Compound, Symmetry, System, Theory, Remark, Result
gamma-TiAl, P4/mmm, +1% uniaxial strain along [100], PBEsol, -, cell volume per atom 16 A^3/atom
α-tin(II) oxide, -, biaxially strained by +1% in the (001) plane, optB88-vdW, "doubtful: the pseudopotential, basis or grid may have caused an error; without LO-TO splitting", highest-frequency Γ mode without LO–TO splitting 539 cm⁻¹